Calculated properties

rVV10 run on CClN (space group I4mm) finished: CBM effective mass = 0.89 m_0
DFT-r2SCAN run on Sr2LaTaO6 (space group C2/m), -3% biaxial strain in the (001) plane, other dimensions held finished: CBM effective mass = 0.76 m_0